formula	system	theory	remark	result
As2Se3 with an amorphous structure	reaction Se-Se + HCl → Se-Cl + H-Se of one molecule with one Se-Se bond, at a single 2.36 Å bond chosen to give a low transition state, with the attacked Se bonded to 1 Se and 1 As and the departing Se bonded to 1 Se and 1 As at 99° to the bond	r2SCAN+rVV10	this method missed its lab check on reaction energies; a learned potential made the glass	reaction free energy (25 °C, 1 bar of each gas) 0.96 eV; reaction free energy (400 °C, 1 bar of each gas) 1.48 eV; reaction free energy (900 °C, 1 bar of each gas) 2.13 eV
hydrogenated amorphous silicon, with 10% H (modelled as H12Si108)	reaction Si-H + CH3OH → Si-OCH3 + H2 of one molecule with one Si-H bond, at one 1.49 Å bond picked as typical, with the attacked Si bonded to 1 H and 3 Si, and the leaving H to 1 Si	r2SCAN+rVV10	this method missed its lab check on reaction energies; a learned potential made the glass; some cells of the glass have a lower form	ΔG_rxn (25 °C, gas-phase byproduct, each gas at 1 bar) 0.00 eV; ΔG_rxn (400 °C, gas-phase byproduct, each gas at 1 bar) 0.23 eV; ΔG_rxn (900 °C, gas-phase byproduct, each gas at 1 bar) 0.49 eV